DFT results

r2SCAN+rVV10 run on LuSc2 in Cmcm finished: mean surface energy of the equilibrium shape = 1.40 J/m², flatness of the equilibrium shape = 1.012, elongation of the equilibrium shape = 1.01, sphericity of the equilibrium shape = 0.96, formation energy of a 5 nm particle = 0.296 eV per atom
r2SCAN+rVV10 run on Zr2MoPd in P4/mmm finished: mean surface energy of the equilibrium shape = 2.29 J/m², share of the equilibrium shape on its main form of face = 28 %, flatness of the equilibrium shape = 1.17, elongation of the equilibrium shape = 1, sphericity of the equilibrium shape = 0.96, formation energy of a 5 nm particle = -0.078 eV per atom
r2SCAN+rVV10 run on Na3Mg4Sn4 in Immm, face: (0 0 1) (remark: with most of the surface rearranged) finished: mean surface energy of the equilibrium shape = 0.59 J/m², share of the equilibrium shape on its main form of face = 30 %, flatness of the equilibrium shape = 1.024, elongation of the equilibrium shape = 1.01, sphericity of the equilibrium shape = 0.94, formation energy of a 5 nm particle = -0.100 eV per atom
r2SCAN+rVV10 run on Tl2LaAg2Te4 in C2/m finished: mean surface energy of the equilibrium shape = 0.40 J/m², share of the equilibrium shape on its main form of face = 28 %, flatness of the equilibrium shape = 1.488, elongation of the equilibrium shape = 1.13, sphericity of the equilibrium shape = 0.89, formation energy of a 5 nm particle = -0.568 eV per atom